First-principles data

Crystal; Symmetry; Functional; Calculated band gap [eV]
FePdNi2; P4/mmm; DFT (r2SCAN); 0.00
MgGeSb2; I-42d; hybrid DFT (HSE06); 0.94